First-principles data

Task: estimate the HSE06 ΔSCF on r2SCAN+rVV10 geometries result for a C atom (in C3H5O2; bonded to 2 H and 2 C) of reacted EtCOOH (split into C3H5O2 (on Zr) and H (on O)) on clean m-ZrO₂(1̄11) (at a coverage of 0.75/nm²) (remark: its lab check passed, but had no case like this; other products may be lower).
Answer: C 1s BE (vs. E_vac of the adsorbate-free surface, one-point calibration to experiment) 290.41 eV

Task: estimate the PBEsol ΔSCF on r2SCAN+rVV10 geometries result for a C atom (bonded to H and C, and to Ti of the surface; one of 2 alike) of intact adsorbed C2H2 on TiN(100) (clean surface) (at a coverage of 0.86/nm²) (remark: its lab check passed, but had no case like this).
Answer: C 1s core-level binding energy relative to EF (calibrated against one experimental peak) 282.48 eV

Q: What does HSE06 ΔSCF on r2SCAN+rVV10 geometries give for a C atom (bonded to 3 H and Ga; one of 2 alike) of intact adsorbed GaMe3 on clean m-HfO₂(001) (at a coverage of 0.95/nm²) (remark: its lab check passed, but had no case like this; the surface is metastable, as it has a lower form)?
A: The C 1s BE (vs. E_vac of the adsorbate-free surface, one-point calibration to experiment) is 289.09 eV.

Task: estimate the r2SCAN ΔSCF on r2SCAN+rVV10 geometries result for a C atom (in CH3; bonded to 3 H, and to 3 W of the surface) of the adsorbed product of the step AlMe2(OiPr) → AlMe(OiPr)* + Me* on uncovered (110) face of tungsten (at a coverage of 0.88/nm²) (remark: its lab check passed, but had no case like this; the product may have lower forms).
Answer: C 1s core-level binding energy relative to EF (calibrated against one experimental peak) 284.48 eV

Task: estimate the r2SCAN ΔSCF on r2SCAN+rVV10 geometries result for a C atom (in C2H5; bonded to 2 H and C, and to 2 Ru of the surface) of reacted ZnEt2 (split into C2H5Zn (on Ru) and C2H5 (on Ru)) on O-precovered Ru(0001) (0.25 ML, hcp sites, 2×2) (at a coverage of 0.57/nm²) (remark: its lab check passed, but had no case like this; other products may be lower).
Answer: C 1s core-level binding energy relative to EF (calibrated against one experimental peak) 283.75 eV

Task: estimate the r2SCAN ΔSCF on r2SCAN+rVV10 geometries result for a C atom (in C8H20N2OTa; bonded to 3 H and C; C-C 1.53 Å; one of 4 alike) of the adsorbed product of the step O-Ta(NtBu)(NEt2)2* + H2O → O-Ta(NtBu)(NEt2)(OH)* + HNEt2 (earlier: Ta(NtBu)(NEt2)3 binds at O-H and loses NEt2 as HNEt2) on a-Ta₂O₅ (4.7 OH/nm²) (at a coverage of 0.79/nm²) (remark: its lab check passed, but had no case like this; one small patch, and a learned potential made the glass; the surface is metastable, as it has a lower form; the product may have lower forms).
Answer: C 1s BE (vs. E_vac of the adsorbate-free surface, one-point calibration to experiment) 288.90 eV

Q: What does PBEsol ΔSCF on r2SCAN+rVV10 geometries give for a C atom (bonded to H and C, and to 3 Mo of the surface; one of 2 alike) of intact adsorbed C2H2 on uncovered (110) face of molybdenum (at a coverage of 0.89/nm²)?
A: The C 1s core-level binding energy relative to EF (calibrated against one experimental peak) is 283.77 eV.

Task: estimate the HSE06 ΔSCF on r2SCAN+rVV10 geometries result for a C atom (bonded to 2 H, N and C; C-N 1.51 Å, C-C 1.52 Å) of intact adsorbed Hf(NEtMe)4 on AlN(101̄0) (clean surface) (at a coverage of 0.59/nm²) (remark: its lab check passed, but had no case like this; partly dissociated, with a bond stretched by over 18%; at best metastable, as a reacted form is lower).
Answer: C 1s BE (vs. E_vac of the adsorbate-free surface, one-point calibration to experiment) 290.24 eV